Computed values

Ag1 Pd1 Zn2 (No. 123) by r2SCAN meta-GGA -> resistivity times mean free path, ρλ (along c) 8.443 10⁻¹⁶ Ω m²